Simulation summary

Within spin-polarised G0W0@r²SCAN (with PBEsol+U's spin-orbit coupling added), MgMo2O4 [Fd-3m] (start: r²SCAN) is found to have a r2SCAN+G0W0 band gap with SOC of 2.29 eV, an energy separation between spin-up and spin-down conduction band minima from single-shot GW on r2SCAN with SOC of 0.00 eV and a spin-orbit-corrected offset of the lowest empty d level above EC in single-shot GW starting from r2SCAN of 0.00 eV.
Within DFT-HSE06, SnMgP2 [I-42d] is found to have a theoretical minimum direct band gap of 2.10 eV and a theoretical Eg^SOC of 2.09 eV.